Calculated properties

Task: estimate the r2SCAN result for TiNi15Ge4 (P4/mmm).
Answer: interband contribution to ε2 at 3 eV 13 and interband contribution to ε2 at 5 eV 8.5